We ran MACE-MPA-0 (machine-learned potential) on FeCo5Ga6 in #71 and found that its atomic volume is 12.0 Å³/atom.
We ran DFT-PBEsol on IrRh4 in R-3m and found that its lowest q = 0 optical phonon frequency ν_opt (minus sign if imaginary) is 81.21 cm^-1.
When Br replacing Cl in NaO2Cl in #15 (on 1 of 6 sublattice sites) is calculated with DFT-HSE06, the length of lattice vector a is 6.585 angstrom, the lattice parameter b is 6.597 angstrom, the lattice constant c is 6.496 angstrom, the ⟨d_NN⟩ (dopant site, 2-fold coordination) is 1.714 angstrom and the volume change per atom is 0.919 %.
When RuAl2 in Fddd is calculated with r²SCAN+D3(BJ), the calculated HOMO-LUMO gap is 0.173 eV.
We ran HISS on In2Al3P3Sb2(11-20) in #160 (6.2 Å thick layer) and found that its CBM depth below vacuum is 4.65 eV.
We ran DFT-r2SCAN on Zr2Ag3 in #129 and found that its E_f is -0.08 eV atom⁻¹.
We ran DFT-PBEsol on CsBC2F8 in #11 and found that its calculated E_g^dir is 6.619 eV.
When AuSn2Sb(11-20) in #160 (6.2 Å thick layer) is calculated with DFT-HSE06 (remark: doubtful), the mean density of states in a window of roughly ±0.2 eV centred on E_F is 0.345 states/eV per atom.
When MgZrSb2(10-10) in #164 (3.5 Å thick layer) is calculated with DFT (LDA) (remark: doubtful: it includes the strain energy of another functional's geometry), the surface energy σ is 1.12 J/m2.
When NbIr5 in #10 is calculated with DFT (LDA), the mean density of states in a window of roughly ±0.4 eV centred on E_F is 0.695 states/eV per atom.
We ran DFT-PBEsol on RuCu2Al6(0001) in #164 (10.2 Å thick layer) and found that its surface energy σ is 1.43 J/m2.
When a neutral Zn-on-Y antisite in YZnIn6 in #123 (calculated in a cell of 32 atoms) is calculated with HSEsol, the mean density of states in a window of roughly ±0.4 eV centred on E_F is 0.411 states/eV per atom.
We ran DFT-PBEsol on Co4PdNi(010) in #38 (6.4 Å thick layer) and found that its mean density of states in a window of roughly ±0.2 eV centred on E_F is 1.186 states/eV per atom, its spin polarization near the Fermi level is -71.70 % and its max. atomic spin moment m_s is 2.001 μB.
We ran PET-OMat-S (machine-learned potential) on YAlN2 in #123 and found that its atomic volume is 12.2 Å³/atom.
We ran rev-vdW-DF2 on ZrPt2Se4Te2 in #156 and found that its mean density of states in a window of roughly ±0.4 eV centred on E_F is 0.279 states/eV per atom.
When NbW3Mo6 in #11 is calculated with DFT-r2SCAN, the length of lattice vector a is 7.768 angstrom, the lattice parameter b is 4.477 angstrom, the lattice constant c is 9.513 angstrom, the mass density is 12.72 g/cc, the average distance from each atom to its closest neighbor is 2.713 angstrom and the conventional unit cell angle β is 105.7 °.